Computed values

Cd8Se5STe2 (F222, orthorhombic) / PET-MAD-S 1.6 (machine-learned potential) (remark: without LO-TO splitting) / ω_max(Γ): 179 cm-1
Ba5Ga5Sn (P-6m2, hexagonal) / DFT (r2SCAN) / volume per atom: 31.3 Å3/atom
Ta2NbGa2 (P4/mbm, tetragonal) / DFT (PBEsol) / electronic density of states near the Fermi level (within about 0.2 eV): 0.340 states/eV per atom / G_Hill: 114.4 GPa / polycrystalline Young's modulus (Hill): 287.0 GPa / elastic stiffness coefficient c11: 331.8 GPa / elastic stiffness coefficient c12: 126.9 GPa / elastic stiffness coefficient c13: 135.2 GPa
cubic ZrO2 (Fm-3m, cubic) / hybrid DFT (HSE06) / ΔEf: -3.60 eV per atom [measured: ZrO2 (phase not stated): formation enthalpy = -258.2 kcal/mol, or -3.732 eV/atom (298 K)]
Nb5Se2 (I4/mmm, tetragonal) / rVV10 / elastic stiffness coefficient c33: 80.94 GPa / elastic stiffness coefficient c44: 4.81 GPa / ν_VRH: 0.354
CdSe (R3m, rhombohedral) / mBJ / electron effective mass: 0.17 m_e [measured: CdSe (P63mc): electron mass = 0.13 m_e (mean value)]
Lu2Ge2O5 (P-3m1) / rev-vdW-DF2 / electron effective mass: 0.37 m_e
LiZn2GaS4 (I-42m, tetragonal), -2.4% biaxial strain in the (100) plane, other dimensions held / hybrid DFT (HSE06) / ⟨dNN⟩: 2.285 Å / minimum first-shell distance around S: 2.260 Å / longest S–neighbour distance in the first coordination sphere: 2.343 Å